Calculated properties

Task: estimate the PBE result for CrB-type HfNi(001) surface (thickness t = 6.1 Å).
Answer: electron work function 3.89 eV

Q: What does PBE+D3(BJ) give for SnPtS4 [C2/m]?
A: The E_f is -0.50 eV/atom.

Task: estimate the PBE result for a (110) slab of W-Mo compound W2Mo [Cmme, #67] (thickness t = 5.1 Å) (remark: doubtful: it includes the strain energy of another functional's geometry).
Answer: surface formation energy 3.25 J m-2

Q: What does PBEsol give for wurtzite AlN(10-10) surface [P6_3mc, #186] (thickness t = 8.1 Å)?
A: The valence band maximum below the vacuum level is 5.68 eV.
Experiment gives AlN (P63mc) an ionisation energy of 9.5 eV (air-exposed epitaxial film, unchanged after sputter and anneal, synchrotron ARUPS).

Task: estimate the LDA result for the neutral point defect Va_{S} (site 3 of 5) in a sheet of ordered Sc2Se0.5S2.5 (calculated in a cell of 30 atoms) (remark: doubtful).
Answer: EA 5.29 eV

Q: What does PBE+D3(BJ) give for ordered NbBr1.5Cl2.5 [P1, #1] (remark: doubtful)?
A: The harmonic mean of the directional hole effective masses is 9.181 m_0.

Q: What does PBE+D3(BJ) give for ordered Ga0.75Al0.25As(010) surface [Cm, #8] (thickness t = 8.1 Å) (remark: doubtful: it includes the strain energy of another functional's geometry)?
A: The surface formation energy is 0.74 J m-2.

Task: estimate the PET-OMat-S (machine-learned potential) result for 3R-InSe (remark: doubtful: it includes the strain energy of another functional's geometry).
Answer: E_f -0.51 eV/atom
Experiment gives it a formation enthalpy of -118 kJ/mol (rhombohedral, 298 K).

Q: What does PBE give for the point defect As_{Ge} (next to 1 Ge and 3 Sn) in ordered Sn0.25Si0.25Ge0.5 [P3m1, #156] (5.56% As-doped, under +2% (0001) epitaxial strain)?
A: The electronic density of states near the Fermi level (within about 0.4 eV) is 0.142 states/eV per atom.

Q: What does optB88-vdW give for the (0001) surface of β-Si3N4 [P63/m] (5.9 Å film) (remark: doubtful: it includes the strain energy of another functional's geometry)?
A: The surface formation energy is 2.88 J m-2.
Experimentally, Si3N4 (phase not stated) has a mean surface energy of 1.8 J/m² (powder, clean, not oxidised).

Task: estimate the SevenNet-l3i5 (machine-learned potential) result for CdHgSTe [P3m1, #156].
Answer: volume per atom 31.5 Å³ per atom

Task: estimate the PBE result for a (001) slab of TiO2(B) [C2/m, #12] (thickness t = 12.7 Å).
Answer: mean nearest-neighbour distance 1.864 Å, slab thickness d between the centres of the outermost atoms 11.00 Å and separation of the closest pair of atoms 1.788 Å

Task: estimate the HSE06 result for KNO3-IV(010) surface (thickness t = 7.9 Å).
Answer: EA 3.06 eV

Q: What does MACE-MPA-0 (machine-learned potential) give for the neutral point defect O_{i} in BaSrTi2O6 (barium strontium titanium oxide) [Pm, #6] (30-atom cell, chemical potentials of the pure elements)?
A: The ΔEf is 1.47 eV.

Q: What does PBEsol give for the neutral point defect Va_{P} in ordered InP0.5Sb0.5 [P-4m2, #115] (32-atom cell, chemical potentials of the pure elements)?
A: The ΔEf is 2.09 eV.

Task: estimate the PET-OMat-S (machine-learned potential) result for ZrMoP2 (zirconium molybdenum phosphide) [Imm2, #44].
Answer: lowest ω_opt(Γ) (< 0 if imaginary) 158.1 1/cm